Simulation summary

NaBiSe2 (Fdd2) by r2SCAN+rVV10 → total magnetic moment per atom 0.0 μB/atom
Cd3ZrSe2Cl6 (P2) by HSE06+D3 → total magnetic moment per atom 0.0 μB/atom
orthorhombic cadmium orthostannate by r2SCAN+rVV10 → total magnetic moment per atom 0.0 μB/atom
Mg₂TiRu₂ (I4/mmm, #139) by PBEsol → total magnetic moment per atom 0.0 μB/atom
Ba₂AgS₂Br₂ (I4/mmm, #139) by r2SCAN+rVV10 → total magnetic moment per atom 0.0 μB/atom
anti-ReO3-type sodium nitride by r2SCAN+rVV10 → total magnetic moment per atom 0.0 μB/atom
TlBi₂F₇ (Cm, #8) by r2SCAN → total magnetic moment per atom 0.0 μB/atom
LiAgCl₂ (Pmn2₁, #31) by r2SCAN → total magnetic moment per atom 0.0 μB/atom
Ni₂CuAgSn₄ (P3̄m1, #164) by r2SCAN → total magnetic moment per atom 0.0 μB/atom
KLiSe3 (Cmc21) by PBE → total magnetic moment per atom 0.0 μB/atom
stannite-type copper zinc silicon selenide by r2SCAN → total magnetic moment per atom 0.0 μB/atom
TiCu₂ (Cmcm, #63) by r2SCAN → total magnetic moment per atom 0.0 μB/atom
Cu₃Zn₂S₅ (P6₃/mmc, #194) by r2SCAN → total magnetic moment per atom 0.0 μB/atom
Li₂ZnGa₂ (R3̄m, #166) by r2SCAN → total magnetic moment per atom 0.0 μB/atom
RbNa₂Bi (P6₃/mmc, #194) by r2SCAN+rVV10 → total magnetic moment per atom 0.0 μB/atom
WZ indium(III) arsenide by HSE06 → total magnetic moment per atom 0.0 μB/atom